DFT-PBE run on Sn2PtSSe5 (Cm), sheet, 1 layer finished: hole conductivity effective mass (directional harmonic mean) = 0.620 m_0
DFT (LDA) run on monoclinic silicon(IV) sulfide (SiS2) (P21/c), 2D slab, 2 ML finished: hole conductivity effective mass (directional harmonic mean) = 1.139 m_0
GLLB-SC run on Pt4Se3STe4, 2D slab finished: hole conductivity effective mass (directional harmonic mean) = 0.755 m_0
r2SCAN+D3(BJ) run on monoclinic Hf3TiS8 (P2/m) finished: hole conductivity effective mass (directional harmonic mean) = 0.708 m_0
optB88-vdW run on In3Al2As4Sb (Cm) (remark: doubtful: the gap is so narrow that the bands may be inverted) finished: hole conductivity effective mass (directional harmonic mean) = 0.062 m_0
SCAN run on cubic lithium zinc phosphide (LiZnP) (F-43m) finished: hole conductivity effective mass (directional harmonic mean) = 0.241 m_0
DFT (r2SCAN) run on monoclinic Al2HfMoO8 (Cm) (remark: doubtful) finished: hole conductivity effective mass (directional harmonic mean) = 8.545 m_0
DFT-PBEsol run on monoclinic GeHf3Si2N8 (Pm) (remark: doubtful) finished: hole conductivity effective mass (directional harmonic mean) = 1.410 m_0
r2SCAN+D3(BJ) run on monoclinic ZrPtS2Se2 (Pm) finished: hole conductivity effective mass (directional harmonic mean) = 0.733 m_0
DFT-PBEsol run on Cs2Li2Br3Cl (P4mm) finished: hole conductivity effective mass (directional harmonic mean) = 0.816 m_0, ΔE_mix vs. P4/nmm CsLiBr2 and P4/nmm CsLiCl2 = 7.545 meV/atom
DFT (LDA) run on tetragonal RbNaF2 (P4/mmm) (remark: doubtful) finished: hole conductivity effective mass (directional harmonic mean) = 1.880 m_0
DFT-PBE run on monoclinic ZnCdP2O7 (C2) finished: hole conductivity effective mass (directional harmonic mean) = 1.681 m_0